Calculated properties

Q: What does HSE06 on r²SCAN geometries give for a Zn atom (bonded to 5 O; to 6 O without the defect; 2.47 Å from the defect) at an O vacancy (charge +2; the missing O was bonded to 1 In, 1 Ga and 2 Zn; nearest metals Ga at 2.4 Å, In at 2.5 Å, Zn at 2.5 Å, Zn at 2.8 Å and Ga at 3.2 Å) in amorphous InGaZnO4 of low density (5.53 g/cm³) (remark: such values missed their lab check; a learned potential made the glass)?
A: The zinc-67 quadrupolar coupling C_Q is -39.0 MHz.